Calculated properties

transition-state theory on rev-vdW-DF2//r²SCAN+rVV10 predicts that the reaction [C4H7O2]* + Ru(EtCp)2 → EtCp* + [C4H7O2]Ru(EtCp) (Ru(EtCp)2 = bis(ethylcyclopentadienyl)ruthenium) at a full inhibitor layer of butanoic acid (bound by nPrCOOH + OH* → C4H7O2* + H2O; 3.4 per nm²), less one molecule per cell, on amorphous SiO2 surface with an OH density of 4.1 nm⁻² (10 Pa gas pressure, 1.45 nm² cell) (remark: not checked against measurements; from a constrained structure, not a true saddle; one patch of a glass that a learned potential made; the slab has a lower form; with estimated vibrations) has a log10 of the rate constant from the adsorbed state in s⁻¹ at 250 °C of -27.7.